First-principles data

At the EAM (force field) level, Co5Pt6W(010) surface in Cmmm (thickness t = 17.0 Å) shows a specific surface energy of 2.32 J/m^2.
At the DFT (PBEsol) level, Fe2Pt(001) surface in I41/amd (thickness t = 22.6 Å) shows a mean density of states in a window of roughly ±0.2 eV centred on E_F of 0.992 states/eV per atom, a near-E_F spin polarization of -43.48 % and a maximum local spin moment of 2.918 μB.
According to DFT (r2SCAN), Cu2Sn4Sr3(001) surface in C2/m (thickness t = 9.1 Å) has a ⟨d_NN⟩ of 2.947 Å, a vertical distance between the film's topmost and bottommost nuclei of 6.585 Å and a shortest interatomic distance of 2.665 Å.
At the DFT (PBEsol) level, the In_{Ge} defect (site 3 of 3) in AgGe4Pt3Sr2 in C222 (1/12 substitution) shows a mean density of states in a window of roughly ±0.4 eV centred on E_F of 0.444 states/eV per atom.
According to DFT (r2SCAN), the N_{i}⁰ defect in S8Sc6Zr in Fm-3m (30-atom simulation cell) has a maximum change in position of a host atom of 0.941 Å.
According to DFT (r2SCAN), 15R-zinc(II) sulfide(11-20) surface (thickness t = 7.6 Å) has an electron affinity χ of 3.26 eV. In the lab, ZnS (cubic, F-43m) shows an electron affinity of 3.9 eV (298 K).
According to DFT (r2SCAN), Ca3Pd2Ag in P4/mmm has a cell length a of 3.549 Å and a cell length c of 10.81 Å.
According to r²SCAN+D3(BJ)-ATM, a sheet of NbMo2Se6 in Cm (2 layers) has a cleaving energy of 0.38 J/m^2.
According to DFT (LDA), CdSiP2 (cadmium silicon phosphide) in I-42d has a mean atomic volume of 20.5 A^3/atom.
According to vdW-DF3-opt2, PdRh5Y6(010) surface in Cmmm (thickness t = 21.5 Å) has a calculated electronic band gap of 0.00 eV.
At the PBEsol+SOC level, Cr2PdTe6 in P-31m shows a mean density of states in a window of roughly ±0.2 eV centred on E_F of 0.427 states/eV per atom, a maximum local spin moment of 2.778 μB and a largest magnitude of the atomic orbital moment μ_L of 0.016 μB.
According to optB86b-vdW, a neutral Se vacancy in a sheet of Sn3S4Se2 (36-atom cell) (remark: doubtful) has a net spin magnetic moment per cell of 0.496 μB and a maximum local spin moment of 0.031 μB.
At the DFT (PBEsol) level, ordered Mg0.5Zn0.5La in P4/mmm shows a mean density of states in a window of roughly ±0.4 eV centred on E_F of 0.940 states/eV per atom.
According to PET-MAD-S 1.6 (machine-learned potential), Ru3V(10-10) surface in P63/mmc (thickness t = 14.0 Å) has a specific surface energy of 2.68 J/m^2.
At the DFT (PBEsol) level, HKSn in P21/m shows a bulk modulus B_0 of 16 GPa.
According to mBEEF, NbPd8Ti2(001) surface in C2/m (thickness t = 12.0 Å) (remark: doubtful: it includes the strain energy of another functional's geometry) has a specific surface energy of 1.71 J/m^2.